Calculated properties

compound & system & method & remark & +2/+1 trap level above the valence band edge of amorphous In₃GaZn₂O₈ [eV] & E_CBM(a-In₃GaZn₂O₈) − ε(+2/+1) [eV] & +2/+1 trap level above the valence band edge of amorphous HfO₂ [eV] & E_CBM(a-HfO₂) − ε(+2/+1) [eV] \\
\hline
Ga_i point defect near the interface of a-HfO₂ on a-In₃GaZn₂O₈ & 0.0 Å into the amorphous In3GaZn2O8 from interface 2, bonded to 4 O at charge +3, bonded to 1 Ga + 3 O at charge +1 & HSE06 & one site in one model; a metastable level; the glass itself may hold the carrier; includes a wider rearrangement of the stack; not converged with the cell's size; this method missed its lab check & 2.17 & 0.09 & 2.13 & 3.42 \\